Si(111) terminated with 1 ML F (one per top Si atom) and carrying an extra 6.9 F/nm², reaction 1/2 F2(g) → F(surface), lateral cell area of 1.15 nm²
functional: rev-vdW-DF2//r²SCAN+rVV10
remark: r2SCAN+rVV10 missed its lab check on metals; a rebuilt layer, which a real surface needn't reach
average ΔE of reaction over the coverage range from zero to the present coverage: -3.73 eV
ΔE$_{r}$ averaged over the coverage interval starting at 5.2 nm⁻² and ending at this coverage: -3.80 eV

clean Rh(111) surface after uptake of 12.1 Cl atoms/nm², reaction HCl(g) → Cl(surface) + 1/2 H2(g), lateral cell area of 0.75 nm²
functional: r²SCAN+rVV10
remark: this method missed its lab check; a rebuilt layer, which a real surface needn't reach; r2SCAN+rVV10's magnetism here may be an artefact
average ΔE of reaction over the coverage range from zero to the present coverage: -0.64 eV